ordered PtS0.25Se1.5Te0.25 (Cm, no. 8), neutral vacancy on the Pt sublattice (site 3 of 4), 24-atom host supercell; r2SCAN+rVV10; density of states within about 0.4 eV of the Fermi level 0.451 states/eV per atom
Ni3CoVSi7 (Amm2, no. 38); LDA; density of states within about 0.4 eV of the Fermi level 0.393 states/eV per atom
Nb2ZrSnS8 (P2/m, no. 10), neutral Sn-on-Nb antisite (site 2 of 2), 24-atom host supercell; SG4; density of states within about 0.4 eV of the Fermi level 0.377 states/eV per atom
W3NbS5Te3 (P3m1, no. 156), P at the S position (site 3 of 5), sublattice concentration 1/15; r2SCAN+D3(BJ)-ATM+SOC (remark: doubtful); density of states within about 0.4 eV of the Fermi level 0.376 states/eV per atom
Ga3Pd4La2Si (C222, no. 21); r2SCAN; density of states within about 0.4 eV of the Fermi level 0.551 states/eV per atom
Au2LaGe2 (I4/mmm, no. 139), Ni at the Au position, sublattice concentration 1/10; r2SCAN+rVV10; density of states within about 0.4 eV of the Fermi level 0.303 states/eV per atom
AlCu3Ca4 (Pmm2, no. 25), neutral vacancy on the Al sublattice, 32-atom host supercell; HISS; density of states within about 0.4 eV of the Fermi level 0.516 states/eV per atom
SnGaY2Ge (P2_1/m, no. 11), Li at the Ga position, sublattice concentration 1/6; PBEsol; density of states within about 0.4 eV of the Fermi level 0.563 states/eV per atom
V3Mn4Si (R-3m), Sn substituting for V (8-fold site), 1 in 12; SOGGA; density of states within about 0.4 eV of the Fermi level 0.637 states/eV per atom; spin polarisation near the Fermi level -37.34 %; net spin moment of the cell 4.986 μB; largest spin moment on one atom 0.820 μB
In2AuNi2 (P4/mbm, no. 127), Zn at the In position, sublattice concentration 1/12; r2SCAN; density of states within about 0.4 eV of the Fermi level 0.510 states/eV per atom
BiIn2Ni6Sb (P-6m2, no. 187), neutral Sb-on-In antisite, 30-atom host supercell; PBEsol; density of states within about 0.4 eV of the Fermi level 0.586 states/eV per atom
Pt3TeS2Se3 (Cm, no. 8), neutral vacancy on the S sublattice (site 2 of 2), 27-atom host supercell; BEEF-vdW; density of states within about 0.4 eV of the Fermi level 0.297 states/eV per atom